Simulation summary

* initially bare Al(110), then modified (added F: 13.3 per nm²), recoil ejection of F from the surface, kick along the outward normal to the F atom, which has 1 F-Al bond to the surface and is outermost, 0.90 nm² cell at 0 K: r²SCAN molecular dynamics (remark: not checked against measurements) estimated final outward KE of ejected F following a recoil of 9.392 eV 0.61 eV, estimated final outward KE of ejected F following a recoil of 10.14 eV 1.31 eV
* Si(100)-(2×1) with two F atoms per dimer, one at each end, C atom (bonded to 3 H and N; C-N 1.44 Å; one of 6 alike) of intact adsorbed Zr(NMe2)4, coverage = 0.85/nm2: PBEsol ΔSCF on r²SCAN+rVV10 geometries (remark: its lab check passed, but had no case like this; at best metastable, as a reacted form is lower) BE(C 1s) relative to E_vac of the surface prior to adsorption (single-line experimental calibration) 291.48 eV